Q: What does RPBE give for a 6-atom Au cluster on TiN(111) capped by 1 ML O occupying the N sites of the following layer (minimum-energy configuration found, non-reacted with the surface) (remark: the same calculation in r2SCAN+rVV10 missed its lab check; a larger cell may hold a lower, longer shape; rests on an intact structure that is metastable against reacting with the surface; an idealized termination)?
A: The Eb = [n E_adatom/slab − E_cluster/slab − (n − 1) E_slab]/n is 1.63 eV, the dissociation energy for loss of one atom as an isolated adatom is 2.06 eV and the binding energy relative to separate adsorbed clusters of 3 and 3 atoms (positive if bound) is 2.44 eV.

Task: estimate the DFT-PBEsol result for a 5-atom In cluster on bare α-Al2O3(0001) (lowest form found, unreacted with the surface) (remark: the same calculation in r2SCAN+rVV10 missed its lab check; the flat form isn't level).
Answer: Eb = [n E_adatom/slab − E_cluster/slab − (n − 1) E_slab]/n 0.59 eV, dissociation energy for loss of one atom as an isolated adatom 0.65 eV, average binding energy per atom of the supported cluster, free-atom reference (positive = bound) 2.22 eV and binding energy relative to separate adsorbed clusters of 3 and 2 atoms (positive if bound) 0.97 eV

Task: estimate the rev-vdW-DF2 result for Ta_2 cluster on the bare buckled-dimer Si(100) surface in its p(2×2) cell (minimum-energy configuration found, non-reacted with the surface) (remark: the same calculation in r2SCAN+rVV10 missed its lab check; may include a change of the surface itself; rests on an intact structure that is metastable against reacting with the surface).
Answer: Eb = [n E_adatom/slab − E_cluster/slab − (n − 1) E_slab]/n -0.20 eV, dissociation energy for loss of one atom as an isolated adatom -0.40 eV, formation energy per atom with respect to bulk metal 1.81 eV and average binding energy per atom of the supported cluster, free-atom reference (positive = bound) 6.45 eV

Task: estimate the DFT-PBEsol result for Mo_4/SiO₂(101) (α-cristobalite, 2.4 OSiMe3 nm⁻², 2.4 OH nm⁻²) (minimum-energy configuration found, non-reacted with the surface) (remark: the same calculation in r2SCAN+rVV10 missed its lab check; an atom lies within the surface; may include a change of the surface itself; rests on an intact structure that is metastable against reacting with the surface).
Answer: Eb = [n E_adatom/slab − E_cluster/slab − (n − 1) E_slab]/n 3.26 eV